Computed values

Formula & System & Method & Remark & X-ray absorption cross-section σ at O K-edge peak 1 of 4 [Mb] & O K-edge XANES peak height (absolute cross section, 2nd of 4 peaks) [Mb] & Photoabsorption cross-section σ at the 3rd of 4 O K-edge peaks [Mb] & O K-edge XAS intensity at the top of peak 4 of 4 (as a cross section) [Mb] \\
\hline
amorphous phase of InGaZnO4 (270 K/ps quench) & O atom (neighbours Ga at 1.98 Å (which has 5 O), In at 2.07 Å (4 O), In at 2.08 Å (5 O); 3.18 Å from the defect) at an O vacancy (charge +2; the missing O was bonded to 2 In, 1 Ga and 1 Zn; nearest metals In at 2.3 Å, Zn at 2.5 Å, In at 3.0 Å, Ga at 3.3 Å and Ga at 3.4 Å), 1 eV broadening, energy scale calibrated to ZnO's measured peak & r²SCAN with half a core hole & not checked against measurements; a learned potential made the glass; includes a lasting rearrangement of the glass & 1.03 & 0.86 & 0.81 & 0.43 \\